DFT results

[GGA-PBEsol] Mg8LaAg4 intermetallic in I4/mmm: N(E) within ~0.4 eV of EF = 0.522 states/eV per atom
[HSEsol] hafnium zirconium niobium sulfide HfZrNbS6 in P312, 2D slab, 4 monolayers: work function φ = 5.48 eV